Computed values

MoFeLaC₂ [I4̄m2] / optB88-vdW (remark: doubtful: it includes the strain energy of another functional's geometry) / alloy formation enthalpy from the I4/mmm parent compounds LaFe₂C₂ and LaMo₂C₂: 26.18 meV/atom